Simulation summary

Q: What does r2SCAN+rVV10 give for germanium(II) selenide [#63]?
A: The net magnetic moment μ is 0.00 Bohr magnetons per atom.

Q: What does r2SCAN+rVV10 give for Cs2NiTe2S [P1]?
A: The net magnetic moment μ is 0.00 Bohr magnetons per atom.

Q: What does r2SCANh give for GeTa2O6 [#15]?
A: The net magnetic moment μ is 0.00 Bohr magnetons per atom.

Task: estimate the r2SCAN+rVV10 result for Cs10Ag5MnTa4Te20 [#43] (remark: the magnetic order is undecided).
Answer: net magnetic moment μ 0.10 Bohr magnetons per atom

Q: What does r2SCAN+rVV10 give for K2SeCl4 [#139]?
A: The net magnetic moment μ is 0.00 Bohr magnetons per atom.

Q: What does r²SCAN give for MgAl3SnN5 [C2221]?
A: The net magnetic moment μ is 0.00 Bohr magnetons per atom.

Q: What does r2SCAN+U+rVV10 give for Cu15O8 [#12] (remark: the magnetic order is undecided)?
A: The net magnetic moment μ is 0.04 Bohr magnetons per atom.

Q: What does r2SCAN+rVV10 give for NdScSi [#139] (remark: 4f moments left out)?
A: The net magnetic moment μ is 0.33 Bohr magnetons per atom.

Task: estimate the r²SCAN result for BaNi20N4 [#123] (remark: the magnetic order is undecided).
Answer: net magnetic moment μ 0.31 Bohr magnetons per atom

Q: What does r2SCAN+rVV10 give for potassium-intercalated graphite (KC8)?
A: The net magnetic moment μ is 0.00 Bohr magnetons per atom.

Q: What does r²SCAN give for CuZn36Se36 [#156] (remark: the magnetic order is undecided)?
A: The net magnetic moment μ is 0.01 Bohr magnetons per atom.

Task: estimate the r2SCAN+rVV10 result for RbBaTaO4 [#129].
Answer: net magnetic moment μ 0.00 Bohr magnetons per atom